{"compound": "A15 V3Au", "space_group": "Pm-3n", "system": "+1.6% biaxial strain in the (110) plane, other dimensions held", "method": "DFT (PBEsol)", "remark": "without LO-TO splitting", "highest optical phonon frequency at Γ [cm⁻¹]": 224}